Calculated properties

rutile tin dioxide, uniaxial strain ε = -3% along [110] / GLLB-SC / calculated band-gap energy: 3.31 eV; vs measured: SnO2 (P42/mnm): band gap = 3.5 eV (n-type electrode)
hcp cadmium, under 3 GPa pressure / r2SCAN meta-GGA / calculated band-gap energy: 0.00 eV; vs measured: Cd (P63/mmc) at ambient pressure: band gap = 0 eV (a metal, no gap)
Au2CaSi [#166] / HSE12s / calculated band-gap energy: 0.00 eV
In2TaTi3 [#123], under 5 GPa pressure / DFT-LDA / calculated band-gap energy: 0.00 eV